Relaxed structures from a DFT study of a free-standing (111) film of 2 cation layers cut from non-polar orthorhombic (Pbcn) Hf0.5Zr0.5O2; indexed on a 4.9 × 5.7 × 5.2 Å cell, Hf and Zr in alternate planes, bare

They can include metastable forms, forms that only their symmetry keeps from distorting, and reference structures, such as a clean host or a free molecule. Many lattices were held, and may come from another functional. Learned potentials proposed many of the starting structures, and made any amorphous part.

A film (4 Hf, 16 O and 4 Zr atoms), relaxed in r2SCAN+rVV10:
24
Lattice="7.185 0 0 -3.4089 6.7305 0 0 0 19.2" pbc="T T F"
O 1.535 1.403 7.017
O 5.731 1.961 7.159
O 0.504 6.168 7.199
O 3.87 5.567 7.663
Hf 0.325 2.65 7.942
Hf -1.379 6.382 7.867
Zr 5.512 0.093 8.1
O -1.064 4.258 8.212
Zr 4.285 3.397 8.262
O 2.062 3.624 8.653
O 4.158 1.546 9.081
O -0.022 1.26 9.284
O -1.111 6.541 9.832
O 1.808 6.104 10.057
O 4.172 4.004 10.218
Hf 2.101 4.16 10.552
O 0.168 3.622 10.849
Hf 3.934 0.925 11.048
Zr -1.378 5.109 11.191
Zr 0.26 1.372 11.276
O 2.287 2.187 11.43
O 5.579 1.69 11.853
O -2.878 6.247 11.942
O 0.001 6.11 12.183
